Computed values

LaNiSi2 [Cmcm], (001) surface, no spin
functional: r2SCAN
work function: 3.73 eV

Li2RuO3 [C2/m], (021) surface
functional: r2SCAN
work function: 3.82 eV

La4N3 [R-3m], (01-18) surface
functional: rev-vdW-DF2
work function: 2.49 eV

Gd3BiO3 [C2/m, monoclinic], (100) face
functional: r2SCAN+rVV10
work function: 2.38 eV